{"formula": "3C-SiC", "sg": "F-43m", "case": "Y on C's site, charge +3, Y relaxed off the site, no free-carrier scattering, 1e20 defects/cm³", "xc": "r²SCAN + T-matrix and Boltzmann transport", "remark": "this method missed its lab check on dopants that give free carriers; the defect's scattering is probably a little low", "average phonon-defect scattering rate at 2 THz [ns⁻¹]": 2.9, "average phonon-defect scattering rate at 3 THz [ns⁻¹]": 380, "average phonon-defect scattering rate at 4 THz [ns⁻¹]": 50, "average phonon-defect scattering rate at 6 THz [ns⁻¹]": 130, "average phonon-defect scattering rate at 8 THz [ns⁻¹]": 210, "average phonon-defect scattering rate at 12 THz [ns⁻¹]": 180}